DFT results

Compound  Symmetry  System  Theory  Result
Rh<sub>6</sub>Ti<sub>2</sub>B  Fm-3m, No. 225  -  r²SCAN  ΔE<sub>f</sub> -0.73 eV/atom
AlZn<sub>2</sub>CuS<sub>4</sub>  Pmn2<sub>1</sub>, No. 31  -  r²SCAN  modulus of elasticity in shear 36 GPa; elastic modulus (E) 95 GPa
AlKGeO<sub>4</sub>  P2<sub>1</sub>, No. 4  neutral missing O atom, O-rich chemical potentials  r²SCAN  defect formation energy 3.62 eV
Ga<sub>2</sub>Hg<sub>3</sub>S<sub>6</sub>  C2, No. 5  spin-unpolarized  r²SCAN  atomic volume 24.5 Å3/atom
ordered Mg<sub>0.5</sub>Hg<sub>0.5</sub>Ge<sub>0.5</sub>Si<sub>0.5</sub>As<sub>0.5</sub>P<sub>1.5</sub>  P1, No. 1  -  r²SCAN  compression modulus 74 GPa
BeRh(210) surface  Pm-3m, No. 221  -  r²SCAN  work function Φ 4.56 eV
AgPd<sub>2</sub>Zr<sub>6</sub>(001) surface  I4/mmm, No. 139  -  r²SCAN  work function Φ 4.11 eV
TaSn<sub>2</sub>F<sub>9</sub>  P-3m1, No. 164  -  r2SCAN+rVV10  ΔE<sub>f</sub> -2.97 eV/atom
Zn<sub>2</sub>Be<sub>3</sub>Cu  R-3m, No. 166  -  r²SCAN  modulus of elasticity in shear 109 GPa; elastic modulus (E) 255 GPa
tetragonal Nb<sub>5</sub>Ge<sub>3</sub>(001) surface  -  -  r²SCAN  surface energy γ 1.96 J m-2
TaRhO<sub>4</sub>  Cmm2, No. 35  -  DD-r2SCANH with spin-orbit coupling  DD-r2SCANH minimum direct gap minus fundamental gap 0.03 eV
Ru<sub>2</sub>Mg<sub>2</sub>Ca<sub>3</sub>Si<sub>2</sub>  I4/mmm, No. 139  -  a learned potential, on slabs that it relaxed and DFT didn't  Wulff-averaged surface energy from slabs optimized by a machine learning interatomic potential without DFT relaxation 1.05 J m-2; relative area of the predominant {hkl} family on the equilibrium crystal shape (ECS), from MLIP-optimized slabs without DFT reoptimization 30 %; equilibrium morphology flatness from MLFF-optimised slabs without DFT re-optimisation 1.73; Wulff shape elongation (MLIP-relaxed slabs, no DFT relaxation) 1; equilibrium morphology sphericity (slabs optimised by ML potential, not by DFT) 0.92
ReW<sub>7</sub>CuSr<sub>23</sub>O<sub>48</sub>  P1, No. 1  -  r2SCANh  computed band-gap energy 1.74 eV
AlY<sub>3</sub>O<sub>6</sub>  Cmc2<sub>1</sub>, No. 36  -  G0W0 from r2SCAN  computed G₀W₀ quasiparticle band gap 6.74 eV
ordered W<sub>0.5</sub>Mo<sub>0.5</sub>Te<sub>0.5</sub>Se<sub>1.5</sub>  Pm, No. 6  -  HSE  ΔE<sub>f</sub> -0.57 eV/atom
ZrTa2C2  Immm  -  r²SCAN  elongation of the equilibrium crystal shape 1.01; Wulff shape flatness 1.06; fraction of the Wulff shape covered by the predominant {hkl} family 58 %; average surface energy γ<sub>avg</sub> of the Wulff particle 2.31 J m-2; E<sub>form</sub> (5 nm NP) -0.485 eV/atom; sphericity (Wulff construction) 0.85